Computed values

According to DFT-r2SCAN, Li3As (space group P63/mmc) (at 300 K) has a percentage ratio of third-order to harmonic forces under classical thermal sampling of 21, a 100 × τ_4ph⁻¹/τ_total⁻¹ for heat-carrying modes of 11 and a coherence contribution to lattice thermal conductivity in percent of 11.

At the DFT-r2SCAN level, F₇InSr₂ (space group P2₁/c) (temperature: 300 K) shows a percentage ratio of third-order to harmonic forces under classical thermal sampling of 21, a 100 × τ_4ph⁻¹/τ_total⁻¹ for heat-carrying modes of 8 and a coherence contribution to lattice thermal conductivity in percent of 34.

At the r²SCAN+rVV10 level, LaRbSe₂ (space group R-3m) (temperature: 300 K) shows a percentage ratio of third-order to harmonic forces under classical thermal sampling of 22, a 100 × τ_4ph⁻¹/τ_total⁻¹ for heat-carrying modes of 11 and a coherence contribution to lattice thermal conductivity in percent of 2.

At the DFT-r2SCAN level, Cu8O7 (space group Cm) (at 300 K) shows a percentage ratio of third-order to harmonic forces under classical thermal sampling of 20, a 100 × τ_4ph⁻¹/τ_total⁻¹ for heat-carrying modes of 13 and a coherence contribution to lattice thermal conductivity in percent of 4.

According to r²SCAN+rVV10, Cs₂Pt₃Se₄ (space group Fmmm) (temperature: 300 K) has a percentage ratio of third-order to harmonic forces under classical thermal sampling of 21, a 100 × τ_4ph⁻¹/τ_total⁻¹ for heat-carrying modes of 16 and a coherence contribution to lattice thermal conductivity in percent of 4.

According to DFT-r2SCAN, Ca₂K₃O₆Ru (space group C2/m) (temperature: 300 K) has a percentage ratio of third-order to harmonic forces under classical thermal sampling of 18, a 100 × τ_4ph⁻¹/τ_total⁻¹ for heat-carrying modes of 9 and a coherence contribution to lattice thermal conductivity in percent of 5.

According to DFT-r2SCAN, chalcopyrite InGaP2 (space group I-42d) (at 300 K) has a percentage ratio of third-order to harmonic forces under classical thermal sampling of 16, a 100 × τ_4ph⁻¹/τ_total⁻¹ for heat-carrying modes of 17 and a coherence contribution to lattice thermal conductivity in percent of 0.00.

At the DFT-r2SCAN level, AlBaGeH (space group P3m1) (temperature: 300 K) shows a percentage ratio of third-order to harmonic forces under classical thermal sampling of 20, a 100 × τ_4ph⁻¹/τ_total⁻¹ for heat-carrying modes of 9 and a coherence contribution to lattice thermal conductivity in percent of 0.00.

At the DFT-r2SCAN level, Mg2Te3O8 (space group C2/c) (at 300 K) shows a percentage ratio of third-order to harmonic forces under classical thermal sampling of 15, a 100 × τ_4ph⁻¹/τ_total⁻¹ for heat-carrying modes of 7 and a coherence contribution to lattice thermal conductivity in percent of 13.

According to r²SCAN+rVV10, BaCuGdSe₃ (space group Cmcm) (temperature: 300 K) has a percentage ratio of third-order to harmonic forces under classical thermal sampling of 21, a 100 × τ_4ph⁻¹/τ_total⁻¹ for heat-carrying modes of 10 and a coherence contribution to lattice thermal conductivity in percent of 6.

At the DFT-r2SCAN level, BaCuF₄ (space group Cmc2₁) (temperature: 300 K) shows a percentage ratio of third-order to harmonic forces under classical thermal sampling of 22, a 100 × τ_4ph⁻¹/τ_total⁻¹ for heat-carrying modes of 12 and a coherence contribution to lattice thermal conductivity in percent of 31.

At the r²SCAN+rVV10 level, OP₃Sr₃Ta (space group Pnma) (temperature: 300 K) shows a percentage ratio of third-order to harmonic forces under classical thermal sampling of 16, a 100 × τ_4ph⁻¹/τ_total⁻¹ for heat-carrying modes of 4 and a coherence contribution to lattice thermal conductivity in percent of 4.